Computed values

crystal & symmetry & case & method & remark & average electron effective mass [m_0] & experiment \\
\hline
Ba2ZrSi2O8 & P4bm & +3% biaxial strain in the (001) plane, other dimensions held & PBE & - & 0.49 & - \\
M'-LuTaO4 & - & (001) plane strained biaxially by +3% & PBEsol & - & 2.33 & - \\
Sn3HfF10 & Pmmm & at 9 GPa & PBE & - & 0.42 & - \\
ordered Li0.5Na0.5TaO3 & R3, No. 146 & - & PBE & - & 0.91 & - \\
GeHf3O8 & P312 & - & PBEsol & - & 0.71 & - \\
CdZrO2Br2 & P4mm, No. 99 & - & GLLB-SC & - & 0.46 & - \\
α-SeBr & - & - & LDA & - & 0.65 & - \\
Nb2O5 & P2/m, No. 10 & -3% axial strain in the [010] direction & PBEsol & - & 0.76 & unstrained Nb2O5 (phase not stated): electron mass 3 m_e (density-of-states) \\
Tl2CdSnTe4 & I-42m, No. 121 & +1.5% axial strain in the [110] direction & MS2 & doubtful & 0.20 & - \\
Ba2GaTaO6 & P4/mmm, No. 123 & - & PBE & - & 0.43 & - \\
SiPN3 & Amm2, No. 38 & - & LDA & - & 0.50 & - \\
half-Heusler ScNiSb & F-43m & - & revPBE & - & 0.81 & - \\
ordered Rb0.5Li0.5Ta0.5Nb0.5O3 & R3m, No. 160 & - & PBE & - & 0.80 & - \\
GeSi2N4 & R3m, No. 160 & -2.4% axial strain in the [1-100] direction & PBE & - & 0.37 & - \\
YNbO4 & P-4m2 & - & TPSS & doubtful & 0.60 & - \\
ordered ZnTe0.75S0.25 & P-43m, No. 215 & (001) plane strained biaxially by -2.4% & PBEsol & doubtful & 0.25 & - \\
CdSe5 & Pmn21, No. 31 & - & LDA & - & 0.64 & - \\
Mg2InGaO5 & P63/mmc, No. 194 & - & PBE & - & 0.26 & - \\
SrSnSe2 & R-3m, No. 166 & - & LDA (VWN) & - & 0.20 & - \\
Ga2AlAs3 & P3m1 & - & PBE & - & 0.04 & - \\
PbSeO3 & - & ultrathin sheet & PBEsol & - & 0.51 & - \\
MgZn2S3 & Cc, No. 9 & shear strain of +1.8% between the [001] and [010] directions & LDA & - & 0.20 & - \\
ordered Mg0.6Zn0.4O & R-3m, No. 166 & - & PBEsol & - & 0.31 & - \\
SrTaSbO6 & F-43m, No. 216 & at the lattice parameters of CaTaSbO6 & LDA+U & - & 0.38 & - \\
Pb7S6Se & C2/m, No. 12 & +2% axial strain in the [001] direction & r²SCAN & doubtful & 0.17 & - \\
ordered Cd0.4Zn0.6S0.8Se0.2 & R3m, No. 160 & (0001) plane strained biaxially by -1.2% & PBEsol & - & 0.12 & - \\
Zr3N4 & I-43d, No. 220 & - & PBEsol & - & 0.58 & - \\
Ba2NF & P-3m1, No. 164 & (0001) plane strained biaxially by +3% & GLLB-SC & doubtful & 0.78 & - \\
ZnAl2GeO6 & I4/m, No. 87 & - & r2SCAN+rVV10 & - & 0.30 & - \\
ScInN2 & P4/mmm & - & PBE & - & 0.11 & - \\
CrOBr & - & ultrathin sheet, both in-plane lattice constants changed by +3% & optB86b-vdW & - & 0.88 & - \\
ordered Hf0.25Zr0.75O2 & Pmm2, No. 25 & - & r²SCAN & - & 0.86 & - \\